Computed values

r²SCAN gives cubic ordered Nb3Ga0.5Al0.5 [Pm-3, no. 200] a density of 7.85 g/cm³, an energy above competing phases of 37 meV/atom, a cohesive energy of 5.86 eV/atom and a states at Fermi level of 1.44 per eV per atom.